First-principles data

formula	space group	method	remark	bulk modulus [GPa]
triclinic TaAs2	P-1	PBEsol	-	147
Ir2ZnGa	P4/mmm	PBEsol	-	244
tetragonal In2AgAsS2	I-4m2	MACE-MPA-0 (machine-learned potential)	-	51
cubic ZrSr6Se8	Fm-3m	PET-OMAD-S (machine-learned potential)	-	42
BeAlGaTe3Se	P1	PBEsol	-	40
tetragonal Cu2BaO4	I4_1/a	PBEsol	-	113
cubic CoMoCr2	Fm-3m	PBEsol	doubtful	253
tetragonal Mo3TiTa2	P4/mmm	PET-OMat-S (machine-learned potential)	-	198
tetragonal ordered Cs0.5Rb1.5Se	P-4m2	PBEsol	-	15
hexagonal ordered Cd2PdGa0.5Al0.5	P-6m2	PBEsol	-	104
cubic MgBa2SeO6	Fm-3m	AM05	-	124
tetragonal ordered Mg0.5Cd0.5SnP2	I-4	HISS	-	70
trigonal Ga2Cu3Ni	P-3m1	PBEsol	-	138
hexagonal VNbP	P-62m	MACE-MPA-0 (machine-learned potential)	-	254
Pb6S5Te	C2/m	rev-vdW-DF2	-	49
orthorhombic Co4LuYGe4	Cmmm	PBEsol	-	146
orthorhombic Ti3La	Cmmm	PBEsol	-	78
orthorhombic ordered Sn0.25Ge0.375Si0.375	Cmm2	HSE06	-	71
orthorhombic InZnCuTi	Pmmm	PBEsol	-	116
cubic PbRhMnTi	F-43m	HSEsol	-	203
K2LuGaO4	P2/m	PBEsol	-	102
monoclinic ordered Ti3Mo0.5W0.5Ge2	C2/m	PBEsol	-	163
monoclinic Ga2SSeTe	Cm	PBEsol	-	30
monoclinic Y6AsPSe4	C2/m	PBEsol	-	86
rhombohedral ZrTeHCl	R3m	rVV10	-	39
hexagonal InTaTiC	P-6m2	PET-OMAD-S (machine-learned potential)	-	146
trigonal ordered PtS1.5Te0.5	P3m1	HSE06+D3(BJ)	doubtful: it relaxed to a cell whose proportions differ from the given one's by over 8%	71
orthorhombic HgZn2STe2	Imm2	PBEsol	-	53
tetragonal Au3Y2Ca	P4/mmm	PET-MAD-S 1.6 (machine-learned potential)	-	63
BaCuSn	P-6m2	PBEsol	-	45
orthorhombic ZrSrSi2O7	Cmcm	SevenNet-l3i5+D3(BJ) (machine-learned potential)	-	96
cubic CuPdLa2	Fm-3m	BEEF-vdW	-	59